Simulation summary

Compound  Functional  Remark  Adsorption energy from the free atom (negative if bound) [eV]
isolated Cu adatom on Ta(110) with 25% Sn in the top layer  RPBE  the same calculation in r2SCAN+rVV10 missed its lab check on metal adatoms; the added element's arrangement is assumed  -2.930